Crystal	Case	Theory	Remark	Dissociation energy at 0 K [eV]
gas-phase dissociation Hdmap⁺ → dmap⁺ (rearranged) + H	parent molecule: 1-dimethylamino-2-propanol, dmap: 1-dimethylamino-2-propoxyl radical	ωB97M-V//ωB97X-D3(BJ)	not checked against measurements	1.20
gas-phase dissociation Ti(OMe)3(OSiMe3)⁺ → Ti(OMe)3⁺ + OSiMe3	-	ωB97M-V//ωB97X-D3(BJ)	not checked against measurements	2.73
gas-phase dissociation MgCp(vinyl)⁺ → Mg(vinyl)⁺ + Cp	-	ωB97M-V//ωB97X-D3(BJ)	not checked against measurements	2.07
gas-phase dissociation TeH(NHtBu)⁺ → Te(NHtBu) + H⁺	-	ωB97M-V//ωB97X-D3(BJ)	not checked against measurements; the ion is at best metastable	8.45
the gas-phase dissociation Sn(MeCp)2⁺ (rearranged) → Sn(MeCp) + MeCp⁺	-	ωB97M-V//ωB97X-D3(BJ)	not checked against measurements; a ground state's spin is unsure	3.75
gas-phase dissociation PdH(hfac)⁺ (rearranged) → Pd(hfac) + H⁺	hfac: hexafluoroacetylacetonato	ωB97M-V//ωB97X-D3(BJ)	not checked against measurements	8.14
gas-phase dissociation CrCp(NH2)⁺ → CrCp + NH2⁺	-	ωB97M-V//ωB97X-D3(BJ)	not checked against measurements	8.18
the gas-phase dissociation TeMe(OSiMe3)⁻ → Te(OSiMe3) + CH3⁻	-	ωB97M-V//ωB97X-D3(BJ)	not checked against measurements	3.03